First-principles data

crystal  symmetry  system  method  remark  average electron effective mass [mₑ]  lab value
ordered Hf0.5Ti0.5O2  Pmc21, orthorhombic  -  r2SCAN meta-GGA  -  1.62  -
scheelite SrWO4  I41/a, tetragonal  biaxial ε∥ = -1.5%, (001) plane  WC  -  2.82  -
tetragonal GeO2  -  +3% shear deformation between [110] and [001]  DFT (PBE)  -  0.21  -
BaAl2TiO6  P4/mmm, tetragonal  -  rSCAN  -  1.05  -
ZnSiP2  I-42d, tetragonal  constrained to the ZnGeP2 lattice  DFT (PBE)  -  0.34  unstrained ZnSiP2 (I-42d): electron mass = 0.11 m_e (300 K, Hall effect)
Bi2FeAlO6  R3, rhombohedral  biaxial ε∥ = +0.8%, (11-20) plane  DFT (PBE)  doubtful  7.89  -
Sc2InAlN4  C2/m, monoclinic  under uniaxial strain of +0.8% in the [100] direction  DFT (PBE)  doubtful  0.64  -
Zn3InScO6  R3m, rhombohedral  under uniaxial strain of +3% in the [11-20] direction  r2SCAN meta-GGA  -  0.31  -